RuCuAl2 (Fm-3m), Ge substituting for Al, 1 in 16
functional: r2SCAN meta-GGA
density of states within about 0.4 eV of the Fermi level: 0.403 states/eV per atom

monoclinic AsGa4Sb3 (Cm, #8), neutral interstitial Sb, 32-atom cell, chemical potentials of the pure elements
functional: HSE06 hybrid DFT
remark: doubtful: it includes the strain energy of another functional's geometry
defect formation energy: 3.67 eV

(110)-oriented tetragonal Ca4PbTe5 surface (I4/mmm, #139), 9.5-Å-thick slab
functional: HSE06 hybrid DFT
theoretical smallest direct gap: 1.748 eV

monoclinic Cs4Li4S3Se (Cm, #8)
functional: HSE06 hybrid DFT
remark: doubtful: the cell and its end members may not have kept one structure
energy of mixing from CsLiSe and CsLiS in the Cmcm structure: 0.961 meV/atom

tetragonal Ga2HfTi (P4/mmm, #123), W replacing Hf, 1 out of 8
functional: r2SCAN meta-GGA
substitution energy: 1.22 eV

(110)-oriented orthorhombic InMnScSe3 surface (Cmcm, #63), 7.4-Å-thick slab
functional: HSE06 hybrid DFT
remark: not the ground state
ionization potential: 5.02 eV

monoclinic HfNb2S8Sn (P2/m, #10), neutral Sn-on-Nb antisite (site 1 of 2), 24-atom cell, chemical potentials of the pure elements
functional: HSE06+D3(BJ)
remark: doubtful: it includes the strain energy of another functional's geometry
defect formation energy: 1.62 eV

monoclinic GaMg2Y3 (C2/m, #12)
functional: DFT (PBEsol)
bulk modulus: 52 GPa

monoclinic CsSe2V (C2/c, #15)
functional: r2SCAN meta-GGA
shortest distance between two atoms: 2.396 Å

Cs2MnSe2 (Ibam), neutral Mn vacancy, 30-atom cell
functional: r2SCAN+rVV10
remark: not the ground state
net spin moment of the cell: 23 μB
largest spin moment on one atom: 4.406 μB

hexagonal Sn6V6Y (P6/mmm, #191), Bi replacing Sn (6-fold site), 1 out of 18
functional: HSE12s
density of states within about 0.4 eV of the Fermi level: 0.414 states/eV per atom

trigonal Hf2S6Ti (P-31m, #162), 2D sheet, 1-layer-thick film
functional: r2SCAN+rVV10
ionization potential: 6.52 eV